Simulation summary

compound & symmetry & case & functional & shear modulus μ [GPa] & Young's modulus [GPa] \\
\hline
Gd3MgN & Pm-3m & - & DFT-r2SCAN & 40.7 & 103 \\
Ga2Hf3 & P4/mbm & - & DFT-PBE & 72 & 179 \\
BaAl2O4 & P6322 & - & DFT-r2SCAN & 40 & 105 \\
ZnB2O4 & I-4 & - & DFT-r2SCAN & 111.5 & 282 \\
EuCuScTe3 & Cmcm & - & r2SCAN+rVV10 & 21 & 56 \\
Be4MoO3N2 & Pmn21 & - & DFT-r2SCAN & 167 & 399 \\
PtSiZr & Pnma & - & DFT-r2SCAN & 108 & 275 \\
GaPtZr & P-62c & - & DFT-PBE & 72.8 & 189 \\
BiCs2F6Rb & Fm-3m & - & DFT-r2SCAN & 7 & 19 \\
SrNi & P63/mmc & - & DFT-r2SCAN & 15 & 38 \\
FeO2 & P4_2/mnm & - & r2SCAN+U & 68 & 177 \\
Ag4Al3Li3Pd2 & I4/mmm & - & DFT-r2SCAN & 39 & 103 \\
OsTc & P-6m2 & - & DFT-r2SCAN & 230 & 574 \\
Cu3O4 & C2/m & - & r2SCAN+rVV10 & 38 & 105 \\
N2Nb & I4/mcm & - & DFT-r2SCAN & 200 & 502 \\
BPt3Th & P4mm & - & DFT-r2SCAN & 70 & 188 \\
B5CoCrNi3 & Amm2 & - & DFT-r2SCAN & 144 & 370 \\
B6MoTi3 & Amm2 & - & DFT-r2SCAN & 248 & 569 \\
AuNbS2 & P6_3/mmc & - & DFT-r2SCAN & 50 & 130 \\
Cu2S4SiZn & Pmn2_1 & - & DFT-r2SCAN & 39 & 101 \\
RhPdIn2 & Fm-3m & - & DFT-r2SCAN & 31 & 88 \\
LiCo(CO3)2 & P-31c & no spin & DFT-r2SCAN & 54 & 135 \\
BaCr2IO3 & P2_1/m & - & r2SCAN+rVV10 & 31 & 75 \\
Ce2Os3Pt & P6_3/mmc & nonmagnetic calculation & DFT-PBE & 38 & 108 \\